formula; space group; method; remark; result; lab value
luzonite Ga3AlAs4; P-43m, no. 215; ensemble Monte Carlo (on r2SCAN's valleys corrected by HSE06); -; "electron drift velocity reduction from E_peak to 2E_peak 12 %; electron peak velocity v_peak 1.38 10⁷ cm/s; field strength at which the electron drift velocity rises to 90% of its maximum 3.9 kV/cm; electron drift mobility in the field direction from Monte Carlo simulation 5300 cm2/V·s; electron ⟨E⟩ at 100 kV/cm 0.566 eV; electron ⟨v⟩ over the first 50 nm travelled at F = 100 kV/cm 3.60 10⁷ cm/s"; -
Zn2TeSe; R3m, no. 160; Boltzmann equation in r2SCAN+rVV10; -; "coherence fraction κC/(κP + κC) at 300 K from r2SCAN BTE calculations 1.00 %; κph anisotropy ratio (max/min, 300 K, r2SCAN-BTE) 1.06; worst-direction phonon thermal conductivity kph at 300 K (Boltzmann transport, r2SCAN) 11.53 W/m·K; average frequency-normalised phonon linewidth at 300 K (Boltzmann transport, r2SCAN) 1.10 %; r²SCAN+rVV10 κl,avg at T = 300 K 12.0 W/m·K"; -
SrGa2O4; P2_1/c, no. 14; r2SCANh; -; εs 9.6; static permittivity = 9.2 (ceramic, microwave frequency, sintered at 1275 C)
Ba2Mg3H10; C2/m; r2SCAN with independent particles and HSE06's gap, at long wavelengths; -; "long-wavelength birefringence in the independent-particle approximation 0.015; static refractive index in the independent-particle approximation 1.96"; -
Zr3Ti2Si3; P6_3/mcm, no. 193; r²SCAN; -; "density ρ 5.37 g/cm3; formation energy ΔEcp relative to the most competing phases -4 meV per atom; cohesive energy Ec 5.95 eV per atom; DOS at the Fermi level 0.40 per eV per atom"; -
AuAlTe2; Ibam; HSE; -; calculated minimum direct band gap 1.41 eV; -
juangodoyite Na2Cu(CO3)2; P21/c; r2SCAN+U; -; "shear elastic modulus 21 GPa; Young modulus 56 GPa"; -
HoPtAl; Pnma, no. 62; r²SCAN; 4f moments left out; net magnetic moment μ 0.00 μB/atom; -
LiGe3SbTe5; R3m, no. 160; r2SCAN+rVV10; -; ΔHf -0.22 eV per atom; -
La7Ni3; P6_3mc, no. 186; Meep, on r2SCAN; -; "extinction ratio of the wire grid at 365 nm 25.5 dB; wire grid polarizer transmission (365 nm) 67 %"; -
SrAg3F6; P21/c; r²SCAN; -; "shear elastic modulus 12 GPa; Young modulus 33 GPa"; -
AgCuHgSnTe4; I-4, no. 82; r²SCAN; -; ΔHf -0.19 eV per atom; -